Computed values

compound  space group  theory  result
Mn3Li2Te4  I-42m, tetragonal  r²SCAN+rVV10  density 4.46 g/cm^3; energy relative to competing phases 23 meV per atom; crystal binding energy relative to isolated atoms 3.38 eV per atom
beta1-NiZn  P4/mmm  DFT (r2SCAN)  density 8.91 g/cm^3; crystal binding energy relative to isolated atoms 3.32 eV per atom; total density of states (TDOS) at EF 0.272 per eV per atom
Al2Be2MgN4  P-3m1, trigonal  DFT (PBEsol)  density 3.17 g/cm^3
Tm2CO  R-3m, rhombohedral  DFT (r2SCAN)  density 10.59 g/cm^3; energy relative to competing phases 8 meV per atom; total density of states (TDOS) at EF 0.02 per eV per atom
Zn2Sm  Fd-3m, cubic  DFT (r2SCAN)  density 8.03 g/cm^3; total density of states (TDOS) at EF 0.409 per eV per atom
POBrF2  Pnma  r²SCAN+rVV10  density 2.95 g/cm^3; energy relative to competing phases 22 meV per atom; crystal binding energy relative to isolated atoms 3.98 eV per atom
Ag3NbS4  P-43m  r²SCAN+rVV10  density 4.21 g/cm^3; energy relative to competing phases 41 meV per atom; crystal binding energy relative to isolated atoms 4.08 eV per atom
IrMgPb2O6  C2/m, monoclinic  DFT (r2SCAN)  density 9.68 g/cm^3; energy relative to competing phases 45 meV per atom; crystal binding energy relative to isolated atoms 4.59 eV per atom; total density of states (TDOS) at EF 0.06 per eV per atom